non-crystalline In-Ga oxide of metal composition In:Ga = 2:1, O atom (bonded to 3 In and 1 Ga; 3.95 Å from the defect) at interstitial H (charge -1; as a hydroxyl; nearest metals Ga at 2.4 Å, In at 2.5 Å, In at 2.7 Å, In at 2.9 Å and In at 3.0 Å) | DFT-r2SCAN (remark: not checked against measurements; a learned potential made the glass; the structure isn't a minimum in HSE06; it may ionize in a larger cell; metals trap two of the electrons, and in HSE06 such forms are almost never as stable as charge +1; without the cell's charged background, about 0.2 eV higher per unit of positive charge; with the core hole its sign may differ) | initial-state ΔBE(O 1s) vs. the O mean in the defect-free film 0.29 eV | initial-state O 1s core-level binding energy shift relative to the same atom in the defect-free structure -0.19 eV
non-crystalline In-Zn oxide of metal composition In:Zn = 5:1, O atom (bonded to 3 In and 1 Zn; 3.68 Å from the defect) at interstitial H (charge -1; as a hydroxyl; nearest metals In at 2.6 Å, In at 3.0 Å, In at 3.0 Å, In at 3.3 Å and In at 3.3 Å) | DFT-r2SCAN (remark: not checked against measurements; a learned potential made the glass; the structure isn't a minimum in HSE06; it may ionize in a larger cell; metals trap two of the electrons, and in HSE06 such forms are almost never as stable as charge +1; includes a lasting rearrangement of the glass; without the cell's charged background, about 0.2 eV higher per unit of positive charge; with the core hole its sign may differ) | initial-state ΔBE(O 1s) vs. the O mean in the defect-free film 0.14 eV | initial-state O 1s core-level binding energy shift relative to the same atom in the defect-free structure -0.06 eV
non-crystalline Ga-Zn oxide of metal composition Ga:Zn = 5:1, O atom (bonded to 3 Ga; 2.50 Å from the defect) at an O vacancy with one H 2.1 Å away (charge -1; as H on metal; the missing O was bonded to 3 Ga; the metals nearest to the vacant site are Ga at 1.5 Å, Ga at 1.6 Å, Ga at 2.1 Å, Ga at 3.2 Å and Zn at 3.3 Å) | DFT-r2SCAN (remark: not checked against measurements; a learned potential made the glass; metals trap two of the electrons; without the cell's charged background, about 0.2 eV higher per unit of positive charge; with the core hole its sign may differ) | initial-state ΔBE(O 1s) vs. the O mean in the defect-free film -0.23 eV | initial-state O 1s core-level binding energy shift relative to the same atom in the defect-free structure -0.50 eV
non-crystalline In-Ga oxide of metal composition In:Ga = 1:5, O atom (neighbours Ga at 1.87 Å (which has 5 O), In at 2.04 Å (4 O), In at 2.07 Å (6 O); 2.73 Å from the defect) at interstitial H (charge -1; as H on metal; nearest metals Ga at 1.6 Å, In at 2.0 Å, In at 3.3 Å, Ga at 3.4 Å and Ga at 3.5 Å) | DFT-r2SCAN (remark: not checked against measurements; a learned potential made the glass; usually not the lowest form at this charge; without the cell's charged background, about 0.2 eV higher per unit of positive charge; with the core hole its sign may differ) | initial-state ΔBE(O 1s) vs. the O mean in the defect-free film -0.13 eV | initial-state O 1s core-level binding energy shift relative to the same atom in the defect-free structure -0.27 eV
InGaZnO<sub>4</sub> with an amorphous structure, O atom (bonded to 2 In and 2 Ga; 2.86 Å from the defect) (the lower in shift of 2 such) at an O vacancy with one H 3.5 Å away (charge -1; as H on metal; the missing O was bonded to 3 In and 1 Zn; the metals nearest to the vacant site are Zn at 1.5 Å, Zn at 1.7 Å, Zn at 1.8 Å, Zn at 2.4 Å and Zn at 3.2 Å) | DFT-r2SCAN (remark: not checked against measurements; a learned potential made the glass; metals trap two of the electrons, and in HSE06 such forms are almost never as stable as charge +1; includes a lasting rearrangement of the glass; without the cell's charged background, about 0.2 eV higher per unit of positive charge; with the core hole its sign may differ) | initial-state ΔBE(O 1s) vs. the O mean in the defect-free film -0.08 eV | initial-state O 1s core-level binding energy shift relative to the same atom in the defect-free structure -0.06 eV
a-InGaZnO (In:Ga:Zn = 4:1:1), O atom (bonded to 2 In, 1 Ga and 1 Zn; 3.92 Å from the defect) at interstitial H (charge +1; as a hydroxyl; nearest metals Ga at 2.7 Å, In at 2.7 Å, In at 2.8 Å, In at 2.9 Å and In at 3.0 Å) | DFT-r2SCAN (remark: not checked against measurements; a learned potential made the glass; includes a lasting rearrangement of the glass; without the cell's charged background, about 0.2 eV higher per unit of positive charge; with the core hole its sign may differ) | initial-state ΔBE(O 1s) vs. the O mean in the defect-free film 0.32 eV | initial-state O 1s core-level binding energy shift relative to the same atom in the defect-free structure 0.10 eV
non-crystalline Ga-Zn oxide of metal composition Ga:Zn = 2:1, O atom (bonded to 1 Ga and 2 Zn; to 2 Ga and 2 Zn without the defect; 2.51 Å from the defect) at an O vacancy with one H 3.0 Å away (charge -1; as H on metal; the missing O was bonded to 2 Ga and 2 Zn; the metals nearest to the vacant site are Ga at 1.1 Å, Ga at 1.7 Å, Zn at 2.5 Å, Ga at 3.2 Å and Zn at 3.4 Å) | DFT-r2SCAN (remark: not checked against measurements; a learned potential made the glass; metals trap two of the electrons; includes a lasting rearrangement of the glass; without the cell's charged background, about 0.2 eV higher per unit of positive charge; with the core hole its sign may differ) | initial-state ΔBE(O 1s) vs. the O mean in the defect-free film -0.67 eV | initial-state O 1s core-level binding energy shift relative to the same atom in the defect-free structure -0.73 eV
a-InGaZnO (In:Ga:Zn = 2:1:3), O atom (bonded to 1 In, 1 Ga and 1 Zn; 2.66 Å from the defect) at interstitial H (charge -1; as H on metal; nearest metals Zn at 1.7 Å, Zn at 1.8 Å, Zn at 1.9 Å, Ga at 3.5 Å and In at 3.5 Å) | DFT-r2SCAN (remark: not checked against measurements; a learned potential made the glass; usually not the lowest form at this charge; includes a lasting rearrangement of the glass; without the cell's charged background, about 0.2 eV higher per unit of positive charge; with the core hole its sign may differ) | initial-state ΔBE(O 1s) vs. the O mean in the defect-free film -0.06 eV | initial-state O 1s core-level binding energy shift relative to the same atom in the defect-free structure -0.01 eV
a-InGaZnO (In:Ga:Zn = 2:1:1), O atom (bonded to 1 In, 1 Ga and 2 Zn; 2.60 Å from the defect) at an O vacancy holding one H (charge -1; as H on metal; the missing O was bonded to 2 In and 1 Ga; nearest metals In at 2.0 Å, In at 2.1 Å, Ga at 2.1 Å, Zn at 2.7 Å and Zn at 3.2 Å) | DFT-r2SCAN (remark: not checked against measurements; a learned potential made the glass; it may ionize in a larger cell; metals trap two of the electrons, and in HSE06 such forms are almost never as stable as charge +1; without the cell's charged background, about 0.2 eV higher per unit of positive charge; with the core hole its sign may differ) | initial-state ΔBE(O 1s) vs. the O mean in the defect-free film -0.24 eV | initial-state O 1s core-level binding energy shift relative to the same atom in the defect-free structure -0.20 eV
a-InGaZnO (In:Ga:Zn = 3:2:1), O atom (bonded to 3 In and 1 Ga; 2.50 Å from the defect) at an O vacancy holding one H (charge -1; as H on metal; the missing O was bonded to 2 In and 1 Ga; nearest metals Ga at 1.9 Å, In at 2.3 Å, In at 2.3 Å, In at 3.3 Å and In at 3.5 Å) | DFT-r2SCAN (remark: not checked against measurements; a learned potential made the glass; it may ionize in a larger cell; metals trap two of the electrons, and in HSE06 such forms are almost never as stable as charge +1; without the cell's charged background, about 0.2 eV higher per unit of positive charge; with the core hole its sign may differ) | initial-state ΔBE(O 1s) vs. the O mean in the defect-free film -0.24 eV | initial-state O 1s core-level binding energy shift relative to the same atom in the defect-free structure 0.39 eV
non-crystalline In-Ga oxide of metal composition In:Ga = 1:2, O atom (bonded to 1 In and 2 Ga; 3.98 Å from the defect) at an O vacancy with one H 3.4 Å away (charge +1; as H on metal; the missing O was bonded to 1 In and 3 Ga; the metals nearest to the vacant site are Ga at 1.8 Å, Ga at 2.0 Å, Ga at 2.2 Å, In at 2.7 Å and Ga at 3.3 Å) | DFT-r2SCAN (remark: not checked against measurements; a learned potential made the glass; without the cell's charged background, about 0.2 eV higher per unit of positive charge; with the core hole its sign may differ) | initial-state ΔBE(O 1s) vs. the O mean in the defect-free film 0.42 eV | initial-state O 1s core-level binding energy shift relative to the same atom in the defect-free structure 0.08 eV
non-crystalline Ga-Zn oxide of metal composition Ga:Zn = 1:2, O atom (bonded to 2 Ga and 2 Zn; to 1 Ga and 3 Zn without the defect; 3.64 Å from the defect) at an O vacancy (charge 0; the missing O was bonded to 1 Ga and 3 Zn; nearest metals Zn at 1.4 Å, Zn at 1.8 Å, Zn at 1.8 Å, Ga at 3.2 Å and Zn at 3.2 Å) | DFT-r2SCAN (remark: not checked against measurements; a learned potential made the glass; includes a lasting rearrangement of the glass; with the core hole its sign may differ) | initial-state ΔBE(O 1s) vs. the O mean in the defect-free film -0.05 eV | initial-state O 1s core-level binding energy shift relative to the same atom in the defect-free structure -0.09 eV
a-InGaZnO (In:Ga:Zn = 1:4:1), O atom (bonded to 1 In, 2 Ga and 1 Zn; 3.84 Å from the defect) at an O vacancy (charge +2; the missing O was bonded to 1 Ga and 2 Zn; nearest metals Ga at 2.2 Å, Zn at 2.4 Å, Zn at 2.6 Å, Ga at 3.2 Å and Ga at 3.5 Å) | DFT-r2SCAN (remark: not checked against measurements; a learned potential made the glass; includes a lasting rearrangement of the glass; without the cell's charged background, about 0.2 eV higher per unit of positive charge; with the core hole its sign may differ) | initial-state ΔBE(O 1s) vs. the O mean in the defect-free film 0.22 eV | initial-state O 1s core-level binding energy shift relative to the same atom in the defect-free structure -0.25 eV
non-crystalline In-Zn oxide of metal composition In:Zn = 1:3, O atom (bonded to 2 In and 2 Zn; 3.09 Å from the defect) at interstitial H (charge +1; as a hydroxyl; nearest metals Zn at 2.4 Å, In at 2.5 Å, Zn at 2.5 Å, In at 2.6 Å and Zn at 3.0 Å) | DFT-r2SCAN (remark: not checked against measurements; a learned potential made the glass; without the cell's charged background, about 0.2 eV higher per unit of positive charge; with the core hole its sign may differ) | initial-state ΔBE(O 1s) vs. the O mean in the defect-free film 0.23 eV | initial-state O 1s core-level binding energy shift relative to the same atom in the defect-free structure 0.28 eV
non-crystalline In-Zn oxide of metal composition In:Zn = 1:2, O atom (bonded to 1 In and 3 Zn; 3.54 Å from the defect) at interstitial H (charge -1; as a hydroxyl; nearest metals Zn at 2.5 Å, Zn at 2.7 Å, In at 2.8 Å, Zn at 2.8 Å and In at 3.1 Å) | DFT-r2SCAN (remark: not checked against measurements; a learned potential made the glass; it may ionize in a larger cell; metals trap two of the electrons, and in HSE06 such forms are almost never as stable as charge +1; includes a lasting rearrangement of the glass; without the cell's charged background, about 0.2 eV higher per unit of positive charge; with the core hole its sign may differ) | initial-state ΔBE(O 1s) vs. the O mean in the defect-free film 0.27 eV | initial-state O 1s core-level binding energy shift relative to the same atom in the defect-free structure 0.06 eV
amorphous In-Ga-Zn oxide (In:Ga:Zn = 3:1:1), O atom (bonded to 3 In and 1 Zn; 2.65 Å from the defect) at an O vacancy holding one H (charge +1; as H on metal; the missing O was bonded to 2 In, 1 Ga and 1 Zn; nearest metals Ga at 1.8 Å, Zn at 2.3 Å, In at 2.6 Å, In at 2.9 Å and In at 3.1 Å) | DFT-r2SCAN (remark: not checked against measurements; a learned potential made the glass; without the cell's charged background, about 0.2 eV higher per unit of positive charge; with the core hole its sign may differ) | initial-state ΔBE(O 1s) vs. the O mean in the defect-free film 0.38 eV | initial-state O 1s core-level binding energy shift relative to the same atom in the defect-free structure 0.32 eV
non-crystalline Ga-Zn oxide of metal composition Ga:Zn = 1:5, O atom (bonded to 1 Ga and 2 Zn; 3.96 Å from the defect) at an O vacancy (charge +2; the missing O was bonded to 4 Zn; nearest metals Zn at 2.1 Å, Zn at 2.4 Å, Zn at 2.6 Å, Zn at 3.0 Å and Ga at 3.2 Å) | DFT-r2SCAN (remark: not checked against measurements; a learned potential made the glass; includes a lasting rearrangement of the glass; without the cell's charged background, about 0.2 eV higher per unit of positive charge; with the core hole its sign may differ) | initial-state ΔBE(O 1s) vs. the O mean in the defect-free film -0.44 eV | initial-state O 1s core-level binding energy shift relative to the same atom in the defect-free structure -0.20 eV
a-InGaZnO (In:Ga:Zn = 3:1:2), O atom (bonded to 1 Ga and 3 Zn; 3.61 Å from the defect) at an O vacancy (charge +2; the missing O was bonded to 1 In, 1 Ga and 1 Zn; nearest metals Zn at 1.8 Å, Ga at 2.0 Å, In at 2.6 Å, In at 3.3 Å and In at 3.4 Å) | DFT-r2SCAN (remark: not checked against measurements; a learned potential made the glass; the structure isn't a minimum in HSE06; without the cell's charged background, about 0.2 eV higher per unit of positive charge; with the core hole its sign may differ) | initial-state ΔBE(O 1s) vs. the O mean in the defect-free film 0.76 eV | initial-state O 1s core-level binding energy shift relative to the same atom in the defect-free structure 0.33 eV
a-InGaZnO (In:Ga:Zn = 1:2:1), O atom (bonded to 1 In and 2 Ga; 3.18 Å from the defect) at an O vacancy holding two H (charge 0; as two H on metals; the missing O was bonded to 1 In, 1 Ga and 1 Zn; nearest metals Zn at 1.8 Å, Ga at 2.1 Å, In at 2.6 Å, Ga at 3.1 Å and Ga at 3.2 Å) | DFT-r2SCAN (remark: not checked against measurements; a learned potential made the glass; with the core hole its sign may differ) | initial-state ΔBE(O 1s) vs. the O mean in the defect-free film -0.12 eV | initial-state O 1s core-level binding energy shift relative to the same atom in the defect-free structure 0.04 eV
amorphous In-Ga-Zn oxide (In:Ga:Zn = 5:1:6), O atom (bonded to 2 In and 1 Zn; 3.43 Å from the defect) at an O vacancy (charge +2; the missing O was bonded to 4 Zn; nearest metals Zn at 2.5 Å, Zn at 2.6 Å, Zn at 2.6 Å, Zn at 2.9 Å and Zn at 3.0 Å) | DFT-r2SCAN (remark: not checked against measurements; a learned potential made the glass; without the cell's charged background, about 0.2 eV higher per unit of positive charge; with the core hole its sign may differ) | initial-state ΔBE(O 1s) vs. the O mean in the defect-free film -0.31 eV | initial-state O 1s core-level binding energy shift relative to the same atom in the defect-free structure 0.29 eV
a-InGaZnO (In:Ga:Zn = 2:3:1), O atom (bonded to 2 In and 1 Ga; 3.63 Å from the defect) at an O vacancy with one H 2.5 Å away (charge -1; as H on metal; the missing O was bonded to 2 In, 1 Ga and 1 Zn; the metals nearest to the vacant site are In at 1.6 Å, Ga at 1.7 Å, Zn at 2.3 Å, In at 2.6 Å and In at 3.5 Å) | DFT-r2SCAN (remark: not checked against measurements; a learned potential made the glass; metals trap two of the electrons, and in HSE06 such forms are almost never as stable as charge +1; without the cell's charged background, about 0.2 eV higher per unit of positive charge; with the core hole its sign may differ) | initial-state ΔBE(O 1s) vs. the O mean in the defect-free film 0.09 eV | initial-state O 1s core-level binding energy shift relative to the same atom in the defect-free structure 0.03 eV
Ga<sub>2</sub>O<sub>3</sub> with an amorphous structure, O atom (bonded to 3 Ga; 3.19 Å from the defect) at interstitial H (charge +1; as a hydroxyl; nearest metals Ga at 2.4 Å, Ga at 2.5 Å, Ga at 2.7 Å, Ga at 3.0 Å and Ga at 3.5 Å) | DFT-r2SCAN (remark: not checked against measurements; a learned potential made the glass; includes a lasting rearrangement of the glass; without the cell's charged background, about 0.2 eV higher per unit of positive charge; with the core hole its sign may differ) | initial-state ΔBE(O 1s) vs. the O mean in the defect-free film -0.04 eV | initial-state O 1s core-level binding energy shift relative to the same atom in the defect-free structure -0.40 eV
non-crystalline In-Ga oxide of metal composition In:Ga = 3:1, O atom (bonded to 2 In and 2 Ga; 3.35 Å from the defect) at an O vacancy (charge 0; the missing O was bonded to 3 In; nearest metals In at 1.6 Å, In at 1.8 Å, In at 2.3 Å, Ga at 3.6 Å and In at 3.8 Å) | DFT-r2SCAN (remark: not checked against measurements; a learned potential made the glass; with the core hole its sign may differ) | initial-state ΔBE(O 1s) vs. the O mean in the defect-free film 0.46 eV | initial-state O 1s core-level binding energy shift relative to the same atom in the defect-free structure -0.08 eV
a-InGaZnO (In:Ga:Zn = 1:1:2), O atom (bonded to 2 In and 2 Zn; 3.96 Å from the defect) at interstitial H (charge -1; as H on metal; nearest metals Zn at 1.8 Å, Zn at 1.8 Å, Zn at 2.5 Å, Zn at 2.7 Å and In at 3.0 Å) | DFT-r2SCAN (remark: not checked against measurements; a learned potential made the glass; usually not the lowest form at this charge; without the cell's charged background, about 0.2 eV higher per unit of positive charge; with the core hole its sign may differ) | initial-state ΔBE(O 1s) vs. the O mean in the defect-free film -0.11 eV | initial-state O 1s core-level binding energy shift relative to the same atom in the defect-free structure -0.10 eV
amorphous Ga-Zn oxide (Ga:Zn = 1:1), O atom (bonded to 1 Ga and 2 Zn; 2.43 Å from the defect) at interstitial H (charge -1; as H on metal; nearest metals Zn at 1.6 Å, Zn at 1.8 Å, Ga at 2.9 Å, Zn at 3.2 Å and Zn at 3.3 Å) | DFT-r2SCAN (remark: not checked against measurements; a learned potential made the glass; usually not the lowest form at this charge; without the cell's charged background, about 0.2 eV higher per unit of positive charge; with the core hole its sign may differ) | initial-state ΔBE(O 1s) vs. the O mean in the defect-free film -0.75 eV | initial-state O 1s core-level binding energy shift relative to the same atom in the defect-free structure -0.29 eV
non-crystalline In-Ga oxide of metal composition In:Ga = 1:1, O atom (bonded to 3 In; 2.99 Å from the defect) at interstitial H (charge +1; as a hydroxyl; nearest metals In at 2.5 Å, Ga at 2.7 Å, In at 2.7 Å, In at 2.8 Å and Ga at 2.9 Å) | DFT-r2SCAN (remark: not checked against measurements; a learned potential made the glass; without the cell's charged background, about 0.2 eV higher per unit of positive charge; with the core hole its sign may differ) | initial-state ΔBE(O 1s) vs. the O mean in the defect-free film -0.33 eV | initial-state O 1s core-level binding energy shift relative to the same atom in the defect-free structure 0.03 eV
a-InGaZnO (In:Ga:Zn = 10:1:1), O atom (bonded to 3 In; 3.60 Å from the defect) at an O vacancy (charge +2; the missing O was bonded to 2 In and 1 Ga; nearest metals Ga at 2.1 Å, In at 2.4 Å, In at 2.4 Å, Zn at 2.9 Å and In at 3.5 Å) | DFT-r2SCAN (remark: not checked against measurements; a learned potential made the glass; without the cell's charged background, about 0.2 eV higher per unit of positive charge; with the core hole its sign may differ) | initial-state ΔBE(O 1s) vs. the O mean in the defect-free film -0.23 eV | initial-state O 1s core-level binding energy shift relative to the same atom in the defect-free structure -0.02 eV
In<sub>2</sub>O<sub>3</sub> with an amorphous structure, O atom (bonded to 3 In; 2.98 Å from the defect) at an O vacancy with one H 3.8 Å away (charge -1; as H on metal; the missing O was bonded to 3 In; the metals nearest to the vacant site are In at 1.8 Å, In at 1.9 Å, In at 2.2 Å, In at 3.5 Å and In at 3.5 Å) | DFT-r2SCAN (remark: not checked against measurements; a learned potential made the glass; it may ionize in a larger cell; metals trap two of the electrons, and in HSE06 such forms are almost never as stable as charge +1; without the cell's charged background, about 0.2 eV higher per unit of positive charge; with the core hole its sign may differ) | initial-state ΔBE(O 1s) vs. the O mean in the defect-free film -0.37 eV | initial-state O 1s core-level binding energy shift relative to the same atom in the defect-free structure -0.27 eV
a-InGaZnO (In:Ga:Zn = 1:3:6), O atom (bonded to 1 Ga and 3 Zn; 3.65 Å from the defect) at an O vacancy holding one H (charge +1; as H on metal; the missing O was bonded to 1 Ga and 2 Zn; nearest metals Zn at 1.8 Å, Ga at 1.8 Å, Ga at 2.8 Å, Zn at 2.9 Å and Zn at 3.4 Å) | DFT-r2SCAN (remark: not checked against measurements; a learned potential made the glass; without the cell's charged background, about 0.2 eV higher per unit of positive charge; with the core hole its sign may differ) | initial-state ΔBE(O 1s) vs. the O mean in the defect-free film 0.49 eV | initial-state O 1s core-level binding energy shift relative to the same atom in the defect-free structure 0.04 eV